{"formula": "Y-Zn-Sn compound Y2ZnSn", "sg": "P21/m, No. 11", "xc": "r²SCAN", "average DOS within approximately ±0.2 eV of the Fermi level [states/eV per atom]": 0.882}
{"formula": "Sc-Ru-Ir compound Sc2RuIr", "sg": "Fm-3m, No. 225", "case": "(110)-oriented surface, film thickness 4.5 Å", "xc": "HSE", "average DOS within approximately ±0.2 eV of the Fermi level [states/eV per atom]": 0.683}
{"formula": "Rh2Pt", "sg": "I4/mmm", "case": "(100) surface, 5.4 Å film", "xc": "HSE", "remark": "doubtful", "average DOS within approximately ±0.2 eV of the Fermi level [states/eV per atom]": 1.051}
{"formula": "Pt5Cu7", "sg": "C2/m", "case": "(010) surface, 12.1 Å film", "xc": "r2SCAN+SOC", "average DOS within approximately ±0.2 eV of the Fermi level [states/eV per atom]": 0.617}
{"formula": "La-Ag-Zn compound La3Ag2Zn", "sg": "P4/mmm, No. 123", "case": "(110)-oriented surface, film thickness 7.9 Å", "xc": "r²SCAN", "average DOS within approximately ±0.2 eV of the Fermi level [states/eV per atom]": 0.990}
{"formula": "Ba-Ag-Sn compound BaAg2Sn2", "sg": "I4/mmm, No. 139", "case": "(100)-oriented surface, film thickness 7.2 Å", "xc": "GGA-PBEsol", "average DOS within approximately ±0.2 eV of the Fermi level [states/eV per atom]": 0.624}
{"formula": "magnesium platinum silicide (MgPt2Si2)", "sg": "C2/m, No. 12", "case": "(010)-oriented surface, film thickness 10.3 Å", "xc": "HSE", "average DOS within approximately ±0.2 eV of the Fermi level [states/eV per atom]": 0.294}
{"formula": "strontium iridium silicide (SrIr2Si2)", "sg": "P4/nmm, No. 129", "xc": "BLYP", "average DOS within approximately ±0.2 eV of the Fermi level [states/eV per atom]": 0.443}
{"formula": "hafnium sulfide (Hf4S)", "sg": "P2/c, No. 13", "case": "(001)-oriented surface, film thickness 8.6 Å", "xc": "rMS-RPBEl", "average DOS within approximately ±0.2 eV of the Fermi level [states/eV per atom]": 1.161}
{"formula": "Ni-Cu compound NiCu", "sg": "C2/m, No. 12", "case": "(001)-oriented surface, film thickness 17.0 Å", "xc": "r²SCAN", "average DOS within approximately ±0.2 eV of the Fermi level [states/eV per atom]": 0.917, "max. atomic spin moment m_s [Bohr magnetons]": 0.620}
{"formula": "iron zirconium silicide (Fe2Zr3Si4)", "sg": "C2/m, No. 12", "case": "(010)-oriented surface, film thickness 7.8 Å", "xc": "GGA-PBEsol", "average DOS within approximately ±0.2 eV of the Fermi level [states/eV per atom]": 0.699, "degree of spin polarisation around E_F [%]": -16.52, "max. atomic spin moment m_s [Bohr magnetons]": 1.885}
{"formula": "HfPt2Cu", "sg": "Pmmn", "case": "(100) surface, 9.1 Å film", "xc": "LDA", "average DOS within approximately ±0.2 eV of the Fermi level [states/eV per atom]": 0.373}
{"formula": "Mg-Sc-Zn compound Mg4ScZn5", "sg": "P4/mmm, No. 123", "xc": "AM05", "remark": "doubtful", "average DOS within approximately ±0.2 eV of the Fermi level [states/eV per atom]": 0.406}
{"formula": "Hf-Ag-Zn compound Hf2AgZn2", "sg": "P4/mbm, No. 127", "case": "(100)-oriented surface, film thickness 10.0 Å", "xc": "optB88-vdW", "average DOS within approximately ±0.2 eV of the Fermi level [states/eV per atom]": 0.880}
{"formula": "Fe-Co compound Fe4Co3", "case": "(001)-cut slab, thickness ≈ 10 Å, indexed as {100} in the underlying cubic cell, Cr substituted for the outermost Fe", "xc": "GGA-PBEsol", "average DOS within approximately ±0.2 eV of the Fermi level [states/eV per atom]": 1.122, "max. atomic spin moment m_s [Bohr magnetons]": 2.796}
{"formula": "Pt-Au-Ag compound Pt2AuAg8", "sg": "C2/m, No. 12", "case": "(100)-oriented surface, film thickness 7.0 Å", "xc": "HSE", "remark": "doubtful", "average DOS within approximately ±0.2 eV of the Fermi level [states/eV per atom]": 0.260}
{"formula": "manganese titanium sulfide (Mn2TiS4)", "sg": "Cm, No. 8", "xc": "HSE", "average DOS within approximately ±0.2 eV of the Fermi level [states/eV per atom]": 0.109, "degree of spin polarisation around E_F [%]": -14.35, "max. atomic spin moment m_s [Bohr magnetons]": 3.843}
{"formula": "L12 AgCu3 (111) surface", "case": "film thickness 8.6 Å", "xc": "rev-vdW-DF2", "average DOS within approximately ±0.2 eV of the Fermi level [states/eV per atom]": 0.263}
{"formula": "Ca-Ni-In compound CaNiIn2", "sg": "Cmcm, No. 63", "case": "(001)-oriented surface, film thickness 3.8 Å", "xc": "r2SCAN+rVV10", "average DOS within approximately ±0.2 eV of the Fermi level [states/eV per atom]": 1.040}
{"formula": "Ti-Co-Al compound TiCo2Al", "case": "(100)-cut slab, thickness ≈ 9 Å, indices referred to the ordered cell, Ga substituted for the outermost Al", "xc": "vdW-DF-C09", "remark": "doubtful: the cells may be in different spin or electronic states, so their differences needn't come from the stated change", "average DOS within approximately ±0.2 eV of the Fermi level [states/eV per atom]": 0.844}
{"formula": "uranium dibismuthide (UBi2)", "sg": "P4/nmm, No. 129", "case": "(100)-oriented surface, film thickness 8.8 Å", "xc": "GGA-PBEsol", "remark": "not the ground state", "average DOS within approximately ±0.2 eV of the Fermi level [states/eV per atom]": 2.679, "degree of spin polarisation around E_F [%]": 76.49, "max. atomic spin moment m_s [Bohr magnetons]": 2.272}
{"formula": "MnNi2Cu", "sg": "I4/mmm", "case": "(100) surface, 3.6 Å film", "xc": "HSE", "average DOS within approximately ±0.2 eV of the Fermi level [states/eV per atom]": 0.236, "degree of spin polarisation around E_F [%]": -1.78, "max. atomic spin moment m_s [Bohr magnetons]": 4.274}
{"formula": "Ti-Mo-Pt compound Ti3Mo2Pt", "sg": "P4/mmm, No. 123", "case": "(110)-oriented surface, film thickness 6.7 Å", "xc": "r2SCAN+SOC", "average DOS within approximately ±0.2 eV of the Fermi level [states/eV per atom]": 1.155}
{"formula": "Zr4TiZn", "sg": "Cmmm", "xc": "GGA-PBEsol", "average DOS within approximately ±0.2 eV of the Fermi level [states/eV per atom]": 1.226, "Hill-averaged shear modulus G_H [GPa]": 30.92, "E_VRH [GPa]": 84.20, "Hill-averaged Poisson ratio": 0.361, "longitudinal wave speed c_L in a polycrystal [km/s]": 4.611, "transverse sound velocity v_t of the polycrystalline aggregate [km/s]": 2.148}